Simulation summary

Q: What does r2SCAN+rVV10 give for the (110) surface of zinc-blende ZnS [F-43m]?
A: The surface energy is 0.7 J/m2.

Q: What does r2SCAN give for the (012) face of Al1 Nb4 Pt1 Ta2 [Pmmm]?
A: The work function is 4.1 eV.

Task: estimate the r2SCAN result for Ga4 Mg1 Se7 [Imm2].
Answer: theoretical density 4.62 g cm⁻³, decomposition energy (negative if stable) 39 meV atom⁻¹ and cohesive energy 3.37 eV/atom

Task: estimate the r2SCAN result for B4 Ho1 V1 [P6/mmm].
Answer: ρ(300 K) for 8 nm × 8 nm wire from r2SCAN 23.3 micro-ohm cm

Task: estimate the r2SCAN result for the (100) face of Ge1 O4 Si1 [Cmmm].
Answer: surface energy 1.4 J/m2

Q: What does G0W0@r2SCAN (with r2SCAN's spin-orbit coupling added) give for Cd2 S1 Te1 [P-4m2]?
A: The smallest direct bandgap in single-shot GW (G₀W₀) with spin–orbit effects is 1.31 eV and the lowest direct bandgap relative to the fundamental bandgap (one-shot GW with spin-orbit interaction) is 0.00 eV.

Q: What does optB86b-vdW give for RuO4 [C2/c]?
A: The E_form is -0.8 eV/atom.
As measured, it has a formation enthalpy of -240 kJ/mol (monoclinic, 298 K).

Q: What does r2SCAN+rVV10 give for Bi4 Te1 [Cm] (no spin)?
A: The atomic volume is 35 A^3/atom.

Q: What does r2SCAN give for HfBeBC [P-3m1]?
A: The electron-phonon resistivity at 300 K is 27 micro-ohm cm.

Task: estimate the r2SCAN+rVV10 result for NbVO5 [Cm].
Answer: E_form -2.7 eV/atom

Task: estimate the r2SCAN result for Be1 Ru2 Si1 [Fm-3m].
Answer: E_form -0.6 eV/atom

Q: What does HSE06, intrinsic part, bands filled at 300 K give for Bi6 Li1 Na1 Pb1 Sn1 [R3m]?
A: The spin Hall conductivity σSH from the HSE06 hybrid functional is 757 ħ/e S/cm and the SHC for spin along the spin-current direction (HSE06) is 159 ħ/e S/cm.

Task: estimate the r2SCAN result for Mo1 Si1 Tc2 [P4/mmm].
Answer: ρ(300 K) for 8 nm × 8 nm wire from r2SCAN 28.0 micro-ohm cm

Task: estimate the r2SCAN result for Au5 Na3 S4 [Ccc2].
Answer: bulk elastic modulus 35 GPa

Q: What does r2SCAN give for C1 Hf3 O4 [Cmcm]?
A: The rigidity modulus is 76 GPa and the E is 202 GPa.

Q: What does r2SCAN give for K2Ag2Au [Immm]?
A: The magnetic moment per atom is 0.0 μB/atom.

Task: estimate the r2SCAN+rVV10 result for CsGeI3 [R3m].
Answer: E_form -0.9 eV/atom

Q: What does r2SCAN+rVV10 give for the (121) face of Ag2 Al1 Ga1 Se4 [I-4]?
A: The surface energy is 0.6 J/m2.

Task: estimate the r2SCAN result for the (20-1) face of Au1 O4 Pd1 Zn2 [P2/m].
Answer: surface energy 1.0 J/m2

Q: What does HSE06+D3 give for Cd2 Ga1 K1 Te4 [I-42m]?
A: The magnetic moment per atom is 0.0 μB/atom.

Task: estimate the r2SCAN result for NaH [P63/mmc].
Answer: E_form -0.2 eV/atom
In the lab, NaH (rock-salt, Fm-3m) shows a formation enthalpy of -56.3 kJ/mol (298 K).

Task: estimate the r2SCAN result for RbSrAsO3 [P213] (temperature: 300).
Answer: highest principal lattice thermal conductivity (LTC) at 300 K from an r2SCAN phonon BTE calculation 0.78 W/m-K, direction-averaged phonon thermal conductivity of the isotopically pure crystal at 300 K from the Boltzmann transport equation with r2SCAN 0.78 W/m-K, relative weight of four-phonon processes in the scattering of heat-conducting phonons at 300 K (r2SCAN Boltzmann transport) 14.9 %, phonon mean-free-path at a normalised accumulated thermal conductivity of 0.5 at 300 K (Peierls–Boltzmann equation, r²SCAN) 20.5 nm, κL along a at 300 K (BTE, r2SCAN) 0.78 W/m-K and phonon thermal conductivity along b at 300 K from r²SCAN Boltzmann transport calculations 0.78 W/m-K

Q: What does r2SCAN give for HfTa2C3 [Immm]?
A: The atomic volume is 12 A^3/atom.

Task: estimate the r2SCAN+U result for As1 F1 Ni2 O4 [Pnnm].
Answer: E_form -1.6 eV/atom

Q: What does optB86b-vdW give for Ba4ZnGaN4 [Cmmm]?
A: The theoretical band gap is 0.0 eV.

Q: What does r2SCAN+U give for Ag3 Cu1 O6 [P1]?
A: The bulk elastic modulus is 99 GPa.

Q: What does r2SCAN give for Be2 S4 Si1 [I-4]?
A: The theoretical density is 2.44 g cm⁻³ and the cohesive energy is 4.40 eV/atom.

Task: estimate the r2SCAN result for Ag2 Nb1 O6 Ta1 [R3].
Answer: atomic volume 12 A^3/atom

Task: estimate the r2SCAN result for In3GaSe3 [Pnnm].
Answer: magnetic moment per atom 0.0 μB/atom

Task: estimate the r2SCAN result for the (100) face of Cd1 Se1 Te1 [P213].
Answer: surface energy 0.2 J/m2

Task: estimate the r2SCAN, with a core hole result for AuInO2 [R-3m].
Answer: site-averaged oxygen 1s XPS binding energy calculated with a core hole 529.98 eV and maximum O 1s BE difference between sites 0.00 eV

Q: What does r2SCAN give for the (0001) face of Ga3 Tb1 [P63/mmc]?
A: The work function is 3.9 eV.